crystal, space group, case, method, remark, result
C3N2NbTi4, C2/m, -, DFT-r2SCAN, -, E_form -1.31 eV atom⁻¹
Co25Ni4, I-43m, -, DFT-r2SCAN, -, "largest atom-resolved magnetic moment 2.06 Bohr magnetons; magnetisation μ_0M 1.78 T; absolute value of the spin polarization at E_F 76 %; lowest energy among non-FM spin configurations, referenced to FM 33 meV per magnetic atom"
IrSb2, P21/c, -, r2SCAN+rVV10, -, bulk elastic modulus 134 GPa
AlCrN4O2P2, Pmc2_1, "temperature: 300, grain: 20", DFT-r2SCAN, without scattering by spins, "max. principal κ_L (300 K, BTE, r2SCAN) 87.28 W m⁻¹ K⁻¹; isotopically pure average lattice thermal conductivity at 300 K (r2SCAN, BTE) 59.06 W m⁻¹ K⁻¹; r2SCAN phonon thermal conductivity in the a direction at 300 K from Boltzmann transport theory 87.28 W m⁻¹ K⁻¹; BTE-calculated b-direction phonon thermal conductivity κ_ph at 300 K in r2SCAN 32.43 W m⁻¹ K⁻¹; κ_ph ∥ c (300 K, BTE, r2SCAN) 55.73 W m⁻¹ K⁻¹"
B6Ba4Be2Cl3NaO18Ti2, P4_2nm, -, DFT-PBEsol, -, atomic volume 14.3 Å^3/atom
INbO2, Ama2, -, r2SCAN+rVV10, -, E_form -2.23 eV atom⁻¹
CsCdTe2, P21/c, (21-2) surface, r2SCAN+rVV10, perhaps lowered by a distortion, surface formation energy 0.17 J m⁻²
Heusler GaLiPd2, -, -, DFT-r2SCAN, -, minimum plasma energy ħω_p over all directions 6.98 eV; max. eigenvalue of the ω_p tensor 6.98 eV; v_F (rms) 7.64 10⁵ m/s; resistivity scaling figure of merit ρ_0 × λ 8.5 10⁻¹⁶ Ω m²; best-axis ρλ product 8.5 10⁻¹⁶ Ω m²; resistivity–mean free path product along the least favorable axis 8.5 10⁻¹⁶ Ω m²
Zr2Al, Cmmm, -, DFT-r2SCAN, the magnetic order is undecided, magnetic moment per atom 0.00 Bohr magnetons per atom
AsGa3S3, Pmn2_1, -, DD-RSH-CAM with spin-orbit coupling, -, "calculated smallest vertical gap relative to the band gap E_g, both from DD-RSH-CAM 0.00 eV"
ordered Cs2CdGe0.5Si0.5Te4 (11-2) surface, Cc, -, r2SCAN+rVV10, -, surface formation energy 0.24 J m⁻²
WC-type BRu (21-31) surface, -, -, DFT-r2SCAN, -, surface formation energy 3.05 J m⁻²
GaO5PZn, Pnnm, -, DFT-r2SCAN, -, atomic volume 12.1 Å^3/atom
TlPF6, C2/c, -, r2SCAN+rVV10, -, E_form -2.74 eV atom⁻¹
Li3MgV4Co5Ge5, Imm2, -, r2SCAN+rVV10, -, G-modulus 101 GPa; tensile modulus 251 GPa
Al2GaZn (102) surface, P4/mmm, -, r2SCAN+rVV10, -, surface formation energy 1.00 J m⁻²